DFT results

With r2SCAN-D4/SMD//B3LYP-D4, we obtain for Ge-H scission in the SiGe cluster model GeH2(SiH3)-H by HF in the presence of H3O⁺ in water (3 extra explicit H2O, [preassociated etchant] = 1 M, direct route, no adduct) (remark: this method missed its lab check; the change with temperature is unreliable; ωB97M-V's barriers for Ge and SiGe are far above those from measured etch rates) a log10(k_Eyring/s⁻¹) per bond at 80 °C with 1 mol/L pre-associated etchant of -6.5.

With r2SCAN+rVV10, we obtain for Cl2 adsorbed on single-layer WSe2 without a substrate (molecular adsorbate, areal density 0.66 nm⁻²) a minimum Cl-Se distance between adsorbate Cl and surface Se of 2.83 Å and a largest change in d(Cl–Cl) from the free to the adsorbed molecule of 0.063 Å.

With r2SCAN, we obtain for Co replacing Ni at the (101) twin boundary in NiSi with the MnP structure (1 solute atom per 1.01 nm²) (remark: not checked against measurements; the fracture surfaces are metastable) a change in Griffith work of interfacial separation per solute atom (Rice-Wang, negative if embrittling), solute at the energetically preferred site on either fracture surface of -0.05 eV, a ΔW_sep (solute at its lowest-energy fracture-surface site) of -0.01 J/m2 and an E_seg^FS (substitutional in bulk NiSi → lowest-energy site on either fracture surface, negative = bound) of 0.03 eV.

With RPBE on r2SCAN geometries, we obtain for the recoil ejection of H from the surface of (111)-oriented copper with 9.1 × 10¹⁴ hydrogen atoms/cm² added to its bare surface (topmost H, bonded to 3 Cu atoms of the slab, initial velocity along the outward normal, 0.66 nm² supercell, T = 0 K) (remark: the same calculation in r2SCAN missed its lab check on differences between elements' cohesive energies) an unrelaxed removal energy of neutral H (all atoms fixed) of 2.31 eV.